Ba<sub>2</sub>TaNbO<sub>6</sub> [Fm-3m] / SCAN+rVV10 (remark: doubtful) / density of states within about 0.4 eV of the Fermi level 0.308 states/eV per atom
ordered Ba<sub>0.5</sub>Sr<sub>0.5</sub>Al<sub>2</sub> [F-43m], substitutional La impurity at the Sr site (LaSr), site fraction 1/4 / SG4 / density of states within about 0.4 eV of the Fermi level 0.500 states/eV per atom
SrIr<sub>2</sub>In<sub>9</sub> [P6/mmm], neutral In monovacancy (VIn) (10-fold site), supercell of 36 atoms / r2SCAN+D3(BJ)-ATM+SOC / density of states within about 0.4 eV of the Fermi level 0.261 states/eV per atom
Pd<sub>13</sub>Te<sub>3</sub> [Fd-3m] / r2SCAN-L / density of states within about 0.4 eV of the Fermi level 0.625 states/eV per atom
Hf6CuZn5 [C2/m], neutral Hf vacancy (next to 1 Cu and 7 Zn), 24-atom cell / HSE03 / density of states within about 0.4 eV of the Fermi level 0.677 states/eV per atom
SrZnGa<sub>2</sub>Sn [Imm2], neutral Ga monovacancy (VGa) (5-fold site), supercell of 25 atoms / OFR2 / density of states within about 0.4 eV of the Fermi level 0.307 states/eV per atom
Sr<sub>3</sub>ZrFe<sub>2</sub>O<sub>9</sub> [P-3m1], neutral Sr monovacancy (VSr) (site 1 of 2), supercell of 45 atoms / HSE / density of states within about 0.4 eV of the Fermi level 0.101 states/eV per atom / spin polarisation near the Fermi level 82.41 % / net spin moment of the cell 22 μB / largest spin moment on one atom 3.454 μB
Pd6AgSb [P4/mmm], Li substituting for Ag, 1 in 4 / GGA-PBEsol / density of states within about 0.4 eV of the Fermi level 0.781 states/eV per atom
NiSO [P4/nmm] / r²SCAN / density of states within about 0.4 eV of the Fermi level 0.748 states/eV per atom
infinite-layer SrCuO<sub>2</sub>, substitutional Si impurity at the Cu site (SiCu), 25% Si doping / WC / density of states within about 0.4 eV of the Fermi level 0.493 states/eV per atom
Hf4SeS [P-6m2] / HSE / density of states within about 0.4 eV of the Fermi level 0.372 states/eV per atom
La<sub>6</sub>CoZn<sub>2</sub> [P-62m], substitutional Cd impurity at the Zn site (CdZn), site fraction 1/6 / r2SCAN+SOC / density of states within about 0.4 eV of the Fermi level 1.119 states/eV per atom